reaction Ru(cymene)(tmm)* → Ru(cymene)* + tmm* on Ru(0001) precovered with 7.5 O per nm², 1.59 nm² cell, cymene: p-cymene, tmm: trimethylenemethane | optB88-vdW//rev-vdW-DF2 (remark: the same calculation in rev-vdW-DF2 missed its lab check on clean surfaces' barriers; any barrier to entering the layer is left out; only an estimate, as no saddle converged) | energy of the transition state relative to the gas-phase reactant: -1.52 eV